First-principles data

According to r²SCAN+rVV10, a (110)-oriented rock-salt MgO/CaO superlattice (3 and 1 cation planes in turn, stress-free, space group Pmmm, pseudocubic axes a ≤ b) (remark: this method missed its lab check) has a soft-mode frequency (E ∥ a) of 158 1/cm, a soft-mode frequency along the b axis of 158 1/cm, a soft phonon frequency for polarization along c of 239 1/cm, a relative contribution of the soft mode to the lattice dielectric constant along a of 0.39, a Δε_soft/ε_ion along b of 0.39 and a c-axis soft-mode contribution normalized to the c-axis ionic dielectric constant of 0.85.

At the GGA-PBEsol level, Ge-substituted anatase TiO2 (7 Ge on Ti sites per 8 formula units) (one quasi-random cell, stress-free, space group P-42m, the ideal anatase cell's axes a ≤ b) (remark: the same calculation in r2SCAN+rVV10 missed its lab check) shows a soft-mode frequency (E ∥ a) of 298 1/cm, a soft-mode frequency along the b axis of 298 1/cm, a soft phonon frequency for polarization along c of 483 1/cm, a relative contribution of the soft mode to the lattice dielectric constant along a of 0.62, a Δε_soft/ε_ion along b of 0.62 and a c-axis soft-mode contribution normalized to the c-axis ionic dielectric constant of 0.85.

At the r²SCAN+rVV10 level, aluminum-doped TiO2 anatase (2 Al in place of titanium and 1 vacant oxygen site in 12 formula units) (one quasi-random cell, stress-free, space group P1, the ideal anatase cell's axes a ≤ b) (remark: this method missed its lab check) shows a soft-mode frequency (E ∥ a) of 284 1/cm, a soft-mode frequency along the b axis of 121 1/cm, a soft phonon frequency for polarization along c of 430 1/cm, a relative contribution of the soft mode to the lattice dielectric constant along a of 0.12, a Δε_soft/ε_ion along b of 0.12 and a c-axis soft-mode contribution normalized to the c-axis ionic dielectric constant of 0.10.

At the GGA-PBEsol level, the perovskite compound BaZrO3 (stress-free, space group I4/mcm, pseudocubic axes a ≤ b ≤ c) (remark: the same calculation in r2SCAN+rVV10 missed its lab check; its symmetry isn't settled) shows a soft-mode frequency (E ∥ a) of 104 1/cm, a soft-mode frequency along the b axis of 104 1/cm, a soft phonon frequency for polarization along c of 113 1/cm, a relative contribution of the soft mode to the lattice dielectric constant along a of 0.57, a Δε_soft/ε_ion along b of 0.57 and a c-axis soft-mode contribution normalized to the c-axis ionic dielectric constant of 0.51.

According to LDA, anatase TiO2:Be,H (1 Be replacing Ti, 2 interstitial H, 16-formula-unit cell) (lowest arrangement found, stress-free, space group P1, the ideal anatase cell's axes a ≤ b) (remark: the same calculation in r2SCAN+rVV10 missed its lab check) has a soft-mode frequency (E ∥ a) of 258 1/cm, a soft-mode frequency along the b axis of 254 1/cm, a soft phonon frequency for polarization along c of 341 1/cm, a relative contribution of the soft mode to the lattice dielectric constant along a of 0.15, a Δε_soft/ε_ion along b of 0.29 and a c-axis soft-mode contribution normalized to the c-axis ionic dielectric constant of 0.17.

According to LDA, SrTiO3 (perovskite, 8 f.u. cell, 4 Ca in place of Sr) (one quasi-random cell, (001) film at 0% biaxial strain, space group Pm, pseudocubic axes a ≤ b) (remark: the same calculation in r2SCAN+rVV10 missed its lab check; the perovskite cell's tilts and polarity may come from its cation order; for one orientation of the dopants; the cell is polar, so this may be a frozen ferroelectric's response; r2SCAN+rVV10 missed a lab check of how strain shifts anatase's soft mode; omits the quantum motion that keeps real SrTiO3 non-polar) has a soft-mode frequency (E ∥ a) of 63 1/cm, a soft-mode frequency along the b axis of 37 1/cm, a soft phonon frequency for polarization along c of 104 1/cm, a relative contribution of the soft mode to the lattice dielectric constant along a of 0.16, a Δε_soft/ε_ion along b of 0.72 and a c-axis soft-mode contribution normalized to the c-axis ionic dielectric constant of 0.35.

At the GGA-PBEsol level, rutile-phase TiO2 ((100) film strained 25% of the way to the lattice of SnO2, space group Pnn2, the ideal rutile cell's axes) (remark: the same calculation in r2SCAN+rVV10 missed its lab check; functionals disagree on how polar it is; the cell is polar, so this may be a frozen ferroelectric's response; r2SCAN+rVV10 missed a lab check of how strain shifts anatase's soft mode; undoped rutile TiO2 comes out much too soft) shows a soft-mode frequency (E ∥ a) of 142 1/cm, a soft-mode frequency along the b axis of 129 1/cm, a soft phonon frequency for polarization along c of 170 1/cm, a relative contribution of the soft mode to the lattice dielectric constant along a of 0.97, a Δε_soft/ε_ion along b of 0.98 and a c-axis soft-mode contribution normalized to the c-axis ionic dielectric constant of 0.98.

According to GGA-PBEsol, N/F co-substituted rutile TiO2 (1 N and 1 F per 8 f.u., each replacing one O) (lowest arrangement found, stress-free, space group Cm, the ideal rutile cell's axes a ≤ b) (remark: the same calculation in r2SCAN+rVV10 missed its lab check; the cell is polar, so this may be a frozen ferroelectric's response; undoped rutile TiO2 comes out much too soft) has a soft-mode frequency (E ∥ a) of 85 1/cm, a soft-mode frequency along the b axis of 85 1/cm, a soft phonon frequency for polarization along c of 84 1/cm, a relative contribution of the soft mode to the lattice dielectric constant along a of 0.11, a Δε_soft/ε_ion along b of 0.11 and a c-axis soft-mode contribution normalized to the c-axis ionic dielectric constant of 0.67.

At the GGA-PBEsol level, RP-structured Sr2SnO4 (stress-free, space group P42/ncm, the ideal Ruddlesden-Popper cell's axes a ≤ b) (remark: the same calculation in r2SCAN+rVV10 missed its lab check) shows a soft-mode frequency (E ∥ a) of 142 1/cm, a soft-mode frequency along the b axis of 142 1/cm, a soft phonon frequency for polarization along c of 176 1/cm, a relative contribution of the soft mode to the lattice dielectric constant along a of 0.25, a Δε_soft/ε_ion along b of 0.25 and a c-axis soft-mode contribution normalized to the c-axis ionic dielectric constant of 0.45.

According to r²SCAN+rVV10, TiO2:Al (rutile, 2 Al_Ti + 1 V_O in 16 f.u.) (lowest arrangement found, (001) film at +2% biaxial strain, space group Cm, the ideal rutile cell's axes a ≤ b) (remark: this method missed its lab check; the rutile cell can't hold a distortion that may lower it; the cell is polar, so this may be a frozen ferroelectric's response; r2SCAN+rVV10 missed a lab check of how strain shifts anatase's soft mode; undoped rutile TiO2 comes out much too soft) has a soft-mode frequency (E ∥ a) of 50 1/cm, a soft-mode frequency along the b axis of 50 1/cm, a soft phonon frequency for polarization along c of 50 1/cm, a relative contribution of the soft mode to the lattice dielectric constant along a of 0.22, a Δε_soft/ε_ion along b of 0.22 and a c-axis soft-mode contribution normalized to the c-axis ionic dielectric constant of 0.83.

At the LDA level, the perovskite compound NaTaO3 ((001) film at -1% biaxial strain, space group Pnma, pseudocubic axes a ≤ b) (remark: the same calculation in r2SCAN+rVV10 missed its lab check; r2SCAN+rVV10 missed a lab check of how strain shifts anatase's soft mode; the soft mode is very sensitive to the pseudopotentials) shows a soft-mode frequency (E ∥ a) of 99 1/cm, a soft-mode frequency along the b axis of 99 1/cm, a soft phonon frequency for polarization along c of 66 1/cm, a relative contribution of the soft mode to the lattice dielectric constant along a of 0.31, a Δε_soft/ε_ion along b of 0.31 and a c-axis soft-mode contribution normalized to the c-axis ionic dielectric constant of 0.22.

At the r²SCAN+rVV10 level, BaTiO3 (perovskite, 8 f.u. cell, 5 Hf in place of Ti) (one quasi-random cell, stress-free, space group Amm2, pseudocubic axes a ≤ b ≤ c) (remark: this method missed its lab check; the cell is polar, so this may be a frozen ferroelectric's response) shows a soft-mode frequency (E ∥ a) of 167 1/cm, a soft-mode frequency along the b axis of 156 1/cm, a soft phonon frequency for polarization along c of 156 1/cm, a relative contribution of the soft mode to the lattice dielectric constant along a of 0.65, a Δε_soft/ε_ion along b of 0.22 and a c-axis soft-mode contribution normalized to the c-axis ionic dielectric constant of 0.22.